Computed values

| Crystal | Case | Method | Remark | Surface stress along the 5.90 Å cell edge (tensile positive) [N/m] | Surface stress σ_s perpendicular to the 5.90 Å cell vector (negative if compressive) [N/m] | Surface shear stress magnitude along the 5.90 Å cell vector [N/m] |
|---|---|---|---|---|---|---|
| free-standing rutile (P42/mnm) TiO2(100) slab with 6 cation layers | (2×2) cell, 5 H2O(ads)/54 Å² on each side | r2SCAN+rVV10 | not checked against measurements | 1.37 | -0.93 | 0.00 |